Q: What does r2SCAN with semicore states give for a Ga atom (bonded to 4 O at 1.83 to 1.88 Å) in amorphous InGaZnO4 with a low mass density of 4.75 g cm⁻³ (quenched structure 1, no defects) (remark: such values missed their lab check; a learned potential made the glass)?
A: The ⁷¹Ga QCC (C_Q) is -15.2 MHz.